First-principles data

| Crystal | Space group | Case | Theory | Result |
|---|---|---|---|---|
| RbSbF$_{6}$ | R$\bar{3}$ | (01$\bar{1}$2) surface, F-terminated, with F beneath | r²SCAN | surface relaxation Δz of the outer F atoms (relative to the slab center, outward positive) 0.00 Å |
| δ-GeS$_{2}$ | I4$_{1}$/acd | (1 1 2) surface, terminated by 0.5 S (out of 5 S), with Ge, 4.5 S (out of 5 S) and 3 S beneath | r2SCAN+rVV10 | surface relaxation Δz of the outer S atoms (relative to the slab center, outward positive) 0.03 Å |
| orthorhombic PbCl$_{2}$ | - | (0 0 1) surface, Cl-terminated, with Pb beneath | r2SCAN+rVV10 | surface relaxation Δz of the outer Cl atoms (relative to the slab center, outward positive) 0.04 Å |
| LaCrS3 | Pnma | (101) surface, ending in S over La | r²SCAN | surface relaxation Δz of the outer S atoms (relative to the slab center, outward positive) 0.02 Å |